First-principles data

When Y₇Ge (#12) is calculated with r²SCAN, the density is 4.63 g/cm³, the energy above competing phases is 47 meV/atom, the cohesive energy is 4.35 eV/atom and the states at Fermi level is 0.68 per eV per atom.
When Mg2SbSe3F (P-3m1) is calculated with r2SCAN+rVV10, the density is 4.47 g/cm³ and the cohesive energy is 3.51 eV/atom.
When Pd₈Si (#57) is calculated with r²SCAN, the density is 10.97 g/cm³, the energy above competing phases is 18 meV/atom, the cohesive energy is 4.42 eV/atom and the states at Fermi level is 0.98 per eV per atom.
When WO(BO₃) (#35) is calculated with r2SCAN+U, the density is 5.72 g/cm³ and the energy above competing phases is 90 meV/atom.